When chlorine transfer to the surface (MoO2Cl2* → MoO2Cl* + Cl*) on Si-terminated Mo3Si(110) with an initial Si adatom density of 8.9 nm⁻² (lateral cell area: 1.35 nm²) is calculated with r2SCAN+rVV10//rev-vdW-DF2 (remark: the same calculation in rev-vdW-DF2 missed its lab check on clean surfaces' barriers; an adsorbed state may be short-lived; no saddle, as the path falls straight to the products), the energy of the proposed path's top above the adsorbed reactant is 0.13 eV.